First-principles data

| Compound | Symmetry | System | Functional | Remark | ΔEf [eV] |
|---|---|---|---|---|---|
| Rh2Ga5 | P-1 | neutral Rh vacancy, 28-atom cell, Ga-rich | r2SCAN+SOC | doubtful: it includes the strain energy of another functional's geometry | 0.57 |
| rhombohedral Ru2CoNi2Al3 | R3m | neutral missing ruthenium atom (VRu) (14-fold site), relative to the pure elements, supercell of 32 atoms | N12 | doubtful: it includes the strain energy of another functional's geometry | 1.46 |